DFT results

Calculations on the aqueous-phase conversion of [VO2(OH)2]⁻ to [VO2(H3SiO4)(OH)]⁻ by H4SiO4 with release of H2O (ligand, in any protonation state: silicate) with ωB97M-V/SMD//B3LYP-D4 with no outer waters (remark: not checked against measurements, and ωB97M-V/SMD's mean absolute error on binding constants is 8.1 log units) yield a log Keq at 25 °C of 2.1 and a ΔrG° at 25 °C of -11.8 kJ/mol. Calculations on the aqueous equilibrium [Hf(OH)4(H2O)2] + NO3⁻ + H⁺ ⇌ [Hf(NO3)(OH)3(H2O)3] (ligand, in any protonation state: nitrate) with DLPNO-CCSD(T)/CBS//B3LYP-D4 plus ωB97M-V/SMD solvation with no outer waters and a literature proton hydration energy (remark: not checked against measurements, and ωB97M-V/SMD's mean absolute error on binding constants is 8.1 log units) yield a log Keq at 25 °C of 2.0.